Simulation summary

ordered Ga0.5In0.5As (110) in Pmc21, 3.6 Å slab by sX-LDA -> calculated E_g^dir 2.031 eV [observed: bulk Ga0.5In0.5As (alloy, F-43m): band gap 0.81 eV]
HPN2 in P212121, (100) surface, 9.3 Å film by GGA-PBEsol -> calculated E_g^dir 2.365 eV